Simulation summary

At the r2SCAN level, Si0.65La0.26Ta0.09O1.92 glass (remark: a learned potential made the glass) shows a formation energy per atom of -3.129 eV atom⁻¹.